First-principles data

Task: estimate the HSE06 + SOC result for holes in PdNa2C2 (space group P-3m1, trigonal).
Answer: Seebeck coefficient at 900 K and a carrier concentration of 1e+18 cm⁻³ 841 μV K⁻¹, Seebeck coefficient at 900 K and a carrier concentration of 1e+19 cm⁻³ 646 μV K⁻¹, Seebeck coefficient at 900 K and a carrier concentration of 1e+20 cm⁻³ 448 μV K⁻¹ and Seebeck coefficient at 900 K and a carrier concentration of 1e+21 cm⁻³ 255 μV K⁻¹

Task: estimate the r²SCAN+rVV10 with HSE06 band edges result for PdCoO2(01-12) deposited on InSb(100) (remark: this method failed a lab check: a barrier's change between two metals on one substrate).
Answer: E_c − E_F at the interface 0.10 eV and E_F − E_v at the interface -0.04 eV

Task: estimate the r²SCAN+rVV10 with HSE06 band edges result for the BiOF(001)/MgCN2(01-12) heterojunction (remark: this method missed its lab check).
Answer: conduction band offset ΔE_c (positive if lower in MgCN2) -2.84 eV

Q: What does r²SCAN + SOC give for Ir3Ni (space group P4/mmm, tetragonal)?
A: The anisotropy constant K is 0.97 MJ/m³, the E_MCA is 0.32 meV per magnetic atom and the spin magnetisation is 0.11 T.

Q: What does DFT-r2SCAN give for the 193Ir nuclear gamma resonance (NGR) spectrum of IrNi2Co7 (space group C2/m, monoclinic)?
A: The QS(Ir) is -1.46 mm/s, the V_zz(Ir) is -9.23 ×10²¹ V/m² and the EFG asymmetry parameter η at the Ir site is 0.41.

Q: What does DFT-HSE06 give for the V_Si defect in okayamalite (Ca2SiB2O7)?
A: The (2+/0) thermodynamic transition level above the valence band edge is 1.73 eV and the (2+/0) thermodynamic transition level below the conduction band edge is 6.00 eV.

Q: What does r²SCAN + SOC give for VSeBr (space group C2/m)?
A: The Se orbital moment for magnetization along the b axis is 0.010 μB and the μ_orb of Se (spins ∥ [0.02 0 1]) is 0.006 μB.

Task: estimate the GW (G0W0 from r²SCAN) result for Ag2SrGeSe2S2 (space group C2, monoclinic).
Answer: computed minimum direct band gap 1.71 eV, computed SOC-corrected band gap 1.41 eV and computed smallest direct gap including spin–orbit coupling (SOC) 1.71 eV

Q: What does DFT-r2SCAN give for amorphous Al0.8Zn0.2O1.4 on 4H-SiC (remark: a learned potential made the glass)?
A: The insulator density is 3.286 g/cm^3 and the insulator's high-frequency relative permittivity ε_∞ is 2.785.

Task: estimate the r²SCAN with HSE06 band edges result for Cl on O's site in wurtzite ZnO (space group P63mc) (remark: further charges may be stable).
Answer: (+/0) thermodynamic transition level above the valence band edge 2.49 eV

Q: What does DFT-r2SCAN give for α-triphosphorus pentanitride (space group C2/c, monoclinic)?
A: The m*_pol (electron) is 1.8 m_e.

Task: estimate the r²SCAN+rVV10 result for Bi2AuK4Cs (space group P63/mmc, hexagonal).
Answer: V_zz(Au) -46.6 ×10²¹ V/m² and EFG asymmetry parameter η at the Au site 0.00